At the DFT (PBEsol) level, NiPdSn₄ (#123) (external pressure of 4 GPa) shows a N(E) within ~0.2 eV of E_F of 0.416 states/eV per atom.
According to r2SCAN meta-GGA, CuMgP (#129) has an E_f of -0.5 eV atom⁻¹.
According to HSE06 hybrid DFT, Ca₂GaNbO₆ (#87) has a theoretical density of 4.891 g/cm³, a mean nearest-neighbour distance of 2.056 Å, a length of lattice vector a of 5.424 Å, a lattice parameter c of 7.820 Å and a mean distance d_avg of the 12 nearest atoms from the Ca site of 2.743 Å.
At the SOGGA level, Ba₄O₈Sr₂Zr (#139) shows an electron effective mass of 0.62 m_e.
According to HSE06 hybrid DFT, MoRu₃Si₄ (#146) has a calculated bandgap energy of 0.0 eV.
At the r2SCAN50 level, zinc-blende CdS (F-43m) (-0.5% uniaxial strain along [001]) shows a calculated E_g (direct) of 4.579 eV. Experimentally, unstrained CdS (sphalerite, F-43m) has a band gap of 2.42 eV (298 K).
According to HISS, Co3IrPt8 (C2/m) has a volume of 15 Å³ per atom.
At the HSE06 hybrid DFT level, S₈Sc₃Y (#1) (remark: doubtful: it includes the strain energy of another functional's geometry) shows a ΔH_mix relative to YS₂ (C2/m) and ScS₂ (C2/m) of 10.62 meV/atom.
At the rVV10 level, AtBr₃ (#36) (at the lattice parameters of AtCl₃) (remark: without LO-TO splitting) shows an ω_max(Γ) of 202 cm^-1.
At the DFT (PBEsol) level, Ge₂O₆Sn (#162) shows a single-crystal elastic constant C33 of 299.4 GPa, a single-crystal elastic constant C44 of 126.5 GPa, an isotropic Poisson ratio (VRH) of 0.271, a longitudinal sound speed in the polycrystalline material of 7.503 km s⁻¹, an isotropic aggregate V_S of 4.206 km s⁻¹ and a θ_D from the mean sound velocity of 642.5 K.
At the r2SCAN+D3(BJ) level, CdCl₂F₂Rb₂ (#139) shows a volume of 23 Å³ per atom.
According to r2SCAN+D3(BJ)-ATM, YAlGa (P-6m2) has a volume of 20 Å³ per atom.